Computed values

formula & case & theory & remark & C-H bond length in the transition state (breaking bond) [Å] & ν_imag of the transition state (magnitude, slab frozen) [cm-1] & Q_ads^TS (Bader, net) [e] & ΔZPE‡ (forward) [eV] \\
\hline
the reaction Ni(Me-amd)2* → Ni(CH3NC(CH3)NCH2)(Me-amd)* + H* on Al/Ni-terminated NiAl(110) precovered with 7.3 CH3 per nm² & 1.64 nm² cell, Me-amd: N,N'-dimethylacetamidinate & rev-vdW-DF2 & the barrier may be far too high, as the path may not begin at the reactant's lowest pose; the surface itself rearranges; the layer rearranges into a higher form than its reference, and a lower one may exist & 1.67 & 691 & -2.21 & -0.14 \\
step cyclo[CH2CH2CH2CHCH]* → cyclo[CH2CH2CHCHCH]* + H* on silicon-terminated HfSi(210) (axes b < c < a) & - & rev-vdW-DF2 & - & 1.69 & 810 & -0.91 & -0.18 \\
reaction Rh(acac)(cod)* + O* → Rh(cyclo[CH2CH2CHCHCH2CHCHCH])(acac)* + OH* on Rh(211) & acac: acetylacetonate, cod: 1,5-cyclooctadiene & rev-vdW-DF2 & the barrier may be far too high, as the path may not begin at the reactant's lowest pose & 1.37 & 1258 & -0.99 & -0.14 \\
reaction Ru(acac)3* → Ru(CH3C(O)CHC(CH2)O)(acac)2* + H* on Ru(10-15) precovered with 5.9 O per nm² & 1.69 nm² cell, acac: acetylacetonate & rev-vdW-DF2 & the layer rearranges into a higher form than its reference, and a lower one may exist; the search may have missed a lower arrangement of the layer & 1.48 & 932 & -0.94 & -0.14 \\
CH3CHCHC* → CH2CHCHC* + H* on Al/Ru-terminated RuAl(110) & - & rev-vdW-DF2 & - & 1.41 & 640 & -1.06 & -0.15 \\
splitting of surface-bound CH3CH(CH3)OH into surface-bound CH3CH(CH2)OH and H on the iridium (111) surface already carrying 1.9 cyclopentadienyl ligands per square nanometer & simulation cell of 1.61 nm² in the surface plane & rev-vdW-DF2 & the layer has a lower arrangement that the search missed & 1.47 & 833 & 0.02 & -0.14 \\
tmeda* → CH3N(CH2)CH2CH2N(CH3)CH3* + H* on Co/Si-terminated CoSi2(110) & tmeda: tetramethylethylenediamine & rev-vdW-DF2 & - & 1.65 & 763 & -0.04 & -0.19 \\
reaction ScCp3* → Sc(cyclo[CCHCHCHCH])Cp2* + H* on Al/Sc-terminated Al3Sc(111) precovered with 3.4 C2H5 per nm² & simulation cell of 2.03 nm² in the surface plane & rev-vdW-DF2 & the surface itself rearranges; the layer rearranges into a higher form than its reference, and a lower one may exist & 1.64 & 755 & -1.05 & -0.18 \\